| Formula | Symmetry | Method | Remark | Result |
|---|---|---|---|---|
| Mo₃Ta₂ | P4/mmm | r2SCAN | metallic, and in good metals electrons carry most of the heat | Pugh's ductility index (B/G) 2.61; speed of longitudinal sound waves 5.35 km/s; sound velocity vT (shear mode) 2.69 km/s; mean sound velocity vm 3.02 km/s; Debye temperature θD 354 K; theoretical minimum κL 0.92 W/mK |
| AgAs2O6 | C2/m | r2SCAN | - | 2p orbital population per O atom (occupied states) 4.9; occupied O 2p band center relative to the valence band maximum -3.52 eV |